DFT results

Crystal & Symmetry & Case & Theory & Remark & Density of electronic states g(E) within roughly 0.2 eV on either side of the Fermi level [states/eV per atom] \\
\hline
Li2GaPTe & P4/mmm, #123 & (110) surface, 7.6 Å thick & DFT-PBE & doubtful & 0.347 \\
FeCoAs2 & Pmn21, #31 & (010) surface, 5.2 Å thick & DFT-PBEsol & doubtful & 1.127 \\
bcc Sr & - & (311) surface, 5.1 Å thick & AM05 & doubtful & 0.671 \\
Cu2CdSn & P-6m2, #187 & (11-20) surface, 6.3 Å thick & DFT-PBEsol & - & 0.522 \\